DFT results

formula & system & functional & remark & result \\
\hline
substrate-free ZrO₂ film with a thickness of 8 cation layers, cut parallel to the (101) plane of the polar Pca21 crystal & biaxially strained by +1.5%, positive and negative faces capped with OH⁻ and H⁺ respectively, 1 of each per 38 Å² cell, polar axis [001] & r²SCAN on r²SCAN+rVV10 geometries & not checked against measurements; the bare film is only metastable & energy change from the bare film (per pair of charges put on the faces, taking up H2O, negative if favorable) -2.941 eV \\
free-standing (001) slab of antipolar orthorhombic (Pbca) Hf₀.₅Zr₀.₅O₂ with 6 cation layers & top and bottom each with 2 replacement(s) of one O by 2 F per 53 Å² cell, alternating atomic layers of Hf and Zr, (hkl) in the 10.0 × 5.2 × 5.1 Å setting & one-shot HSE06 on r²SCAN+rVV10 orbitals and geometries & not checked against measurements; the bare film is only metastable & energy change from the bare film (per O replaced by 2 F, taking up HF and giving off H2O, negative if favorable) -2.989 eV; change in ionisation energy from the bare film (from the bulk band edge, mean of both faces) 1.15 eV \\
free-standing (100) slab of antipolar orthorhombic (Pbca) HfO₂ with 6 cation layers & indexed with a = 10.0 Å, b = 5.2 Å, c = 5.0 Å, 1 × (3 O → 2 N) per face per 26 Å² cell & r²SCAN+rVV10 & not checked against measurements; the bare film is only metastable & energy change from the bare film (per 3 O replaced by 2 N, taking up NH3 and giving off H2O, negative if favorable) 5.207 eV; change in ionisation energy from the bare film (from the bulk band edge, mean of both faces) -0.30 eV \\